First-principles data

At the revPBE level, intermetallic VAl (space group P-6m2, no. 187) (+1.5% biaxial strain in the (0001) plane) shows a cell volume per atom of 15.2 Å3/atom.
According to PET-MAD-S 1.6 (machine-learned potential), ordered NbW₀.₅Mo₀.₅ (space group Pmm2, no. 25) (at 12 GPa) has a cell volume per atom of 15.8 Å3/atom.